Crystal & Theory & Remark & Result \\
\hline
amorphous Co60Fe30B10 & r²SCAN & a learned potential made the glass; this method failed its lab check & κ$_{ph}$ at 300 K 0.95 W m⁻¹ K⁻¹ \\
a-Zn$_{0.52}$In$_{0.48}$O$_{1.24}$ & r²SCAN & a learned potential made the glass & ε(0) 14.860 \\